First-principles data

According to r2SCAN meta-GGA, BaGeF6 (R-3) has a mean electron mass of 0.61 m_e.
At the PET-OMat-S (machine-learned potential) level, TaPt₂Al (P4/mmm) shows a shear modulus (Hill average) of 78.81 GPa, a Young's modulus (Hill average) of 210.2 GPa, an elastic constant C11 of 309.5 GPa, an elastic constant C12 of 142.7 GPa, an elastic constant C13 of 179.8 GPa and an elastic constant C33 of 273.6 GPa.
According to r2SCAN meta-GGA, La₂PdCuAl₄ (Amm2) has an electron-phonon coupling constant λ of 0.282 and an electrons' mean free path at 300 K of 7.586 nm.
According to MACE-MPA-0 (machine-learned potential), VIr₅ (Cmmm) has an energy of formation of -0.31 eV/atom.
According to DFT (PBEsol), NaO₂F₂ (C2/m) (remark: without LO-TO splitting) has a top optical phonon of 1629 cm-1.
At the AM05 level, AuAlS₂ (I4/mcm) shows a lowest optical phonon at the zone centre (negative if imaginary) of -195.4 cm⁻¹.
At the DFT (PBEsol) level, ScTiB₄ (Immm) shows a density of states within about 0.2 eV of the Fermi level of 0.226 states/eV per atom, a shear modulus (Hill average) of 240.4 GPa, a Young's modulus (Hill average) of 535.1 GPa, a Drude plasma energy (mean over directions) of 5.092 eV, a resistivity times mean free path, ρλ (mean over directions) of 11.95 10⁻¹⁶ Ω m² and a Poisson's ratio (Hill average) of 0.113.
At the HSE06 hybrid DFT level, D03 Cu₃Al shows a lowest optical phonon at the zone centre (negative if imaginary) of 153.7 cm⁻¹.
According to DFT (PBEsol), PbSn₅Se₆ (C2/m) (remark: without LO-TO splitting) has a top optical phonon of 143 cm-1.
According to r2SCAN-L, Ga₂C (P3̄m1) has a density of states within about 0.2 eV of the Fermi level of 0.203 states/eV per atom and a mean Fermi velocity of 8.690 10⁵ m/s.
At the mBEEF level, NaLi₂As (Fm3̄m) (lattice fixed to that of NaLi₂Sb) shows a calculated smallest direct gap of 1.584 eV.
At the r2SCAN50+SOC level, Ga7As6Sb (R3m) shows a calculated smallest direct gap of 2.355 eV.
According to DFT (PBEsol), NaSrLaBr₆ (P3) has a static permittivity of 10.2.
At the PET-OMAD-S (machine-learned potential) level, GaAlAsBi (P3m1) shows a volume of 26.9 Å³/atom.
At the r2SCAN meta-GGA level, gallium nitride (Cmc2₁) shows a calculated band gap of 2.30 eV. When GaN (P63mc) is measured, the band gap is 3.36 eV (300 K, direct).
At the DFT (PBEsol) level, ordered Zr₀.₇₅Hf₀.₂₅Al₂ (P3m1) shows an elastic constant C33 of 233.9 GPa, an elastic constant C44 of 89.27 GPa, a Poisson's ratio (Hill average) of 0.191, a longitudinal speed of sound in a polycrystal of 6.781 km/s, a transverse speed of sound in a polycrystal of 4.191 km/s and an elastic Debye temperature of 532.9 K.
At the DFT-LDA level, ordered GaP₀.₂As₀.₈ (I4̄) shows a bulk modulus of 77 GPa.
According to r2SCAN+D3(BJ), niobium dioxide (Cm) has a density of states within about 0.4 eV of the Fermi level of 0.438 states/eV per atom.
According to EAM (force field), Mg4PdAl (I422) has a lowest optical phonon at the zone centre (negative if imaginary) of 83.48 cm⁻¹.
At the SOGGA level, ZrTiClF₅ (I4mm) (remark: not the ground state; doubtful: it includes the strain energy of another functional's geometry) shows an energy of mixing from ZrTiF6 and ZrTiCl6 in the Fm-3m structure of 29.84 meV/atom.
According to DFT (PBEsol), ordered In₀.₆Ga₀.₄N (R3m) (remark: without LO-TO splitting) has a top optical phonon of 674 cm-1.
At the LDA (VWN) level, rock-salt TiN (Fm-3m) shows a density of states within about 0.4 eV of the Fermi level of 0.425 states/eV per atom.
According to r2SCAN+rVV10, Cd₄MgSe₄Te (Imm2) has a mean electron mass of 0.12 m_e.
According to r2SCAN+SOC, SrCu4Ag (R3m) (remark: doubtful) has an energy of mixing from SrAg5 and SrCu5 in the F-43m structure of 18.15 meV/atom.
According to OFR2, Pt₂B (P6₃/mmc) (+2.25% biaxial strain parallel to (0001)) (remark: doubtful) has an energy relative to the unstrained cell of 11.57 meV/atom.
According to PBEsol on HSE06 bands+SOC, B₂AsSb (R3m) (+1.6% biaxial strain parallel to (0001)) (remark: doubtful) has a hole mobility at 300 K (mean over directions) of 3161 cm²/(V s) and a hole mobility at 300 K (normal to the strained plane) of 1348 cm²/(V s).
At the WC level, germanium carbide (R3̄m) (-1.5% biaxial strain parallel to (101̄0)) shows an energy relative to the unstrained cell of 8.469 meV/atom and a mean in-plane stress, positive in tension of -6.794 GPa.
According to r2SCAN meta-GGA, MoNiSi (Imma) has a density of 8.325 g/cm³, a mean distance to the nearest neighbour of 2.453 Å, a lattice constant a of 4.684 Å, a lattice constant b of 4.793 Å, a lattice constant c of 6.495 Å and a mean distance from the Si site to its 6 nearest neighbours of 2.354 Å.
At the r2SCAN+D3(BJ)-ATM level, BaHgO₂ (P6₃/mmc) shows a lowest optical phonon at the zone centre (negative if imaginary) of 16.09 cm⁻¹, a mean electronic relative permittivity of 3.448, a long-wavelength refractive index (mean over directions) of 1.857 and a birefringence (extraordinary less ordinary index) of 0.271.
According to PET-OMAD-S (machine-learned potential), BaAlCuAs2 (I-4m2) has an energy of formation of -0.68 eV/atom.
According to MACE-MPA-0 (machine-learned potential), Ba₂LuAsO₆ (Fm3̄m) has a volume of 13.8 Å³/atom.
At the HSE06 hybrid DFT level, ZrCoNiZn (F4̄3m) (uniaxial [111] strain of +1%, laterally clamped) shows a calculated band gap of 0.00 eV.